Simulation summary

When Li4Ag2PoTe2 (P-3m1, #164) (gap: G0W0, wavelength: 248, period: 100, width: 30, height: 150) is calculated with Meep, on r²SCAN+D4 with the gap of G0W0 from r²SCAN, the wire-grid extinction ratio at 248 nm is 51.0 dB and the wire-grid transmittance at 248 nm is 40 %.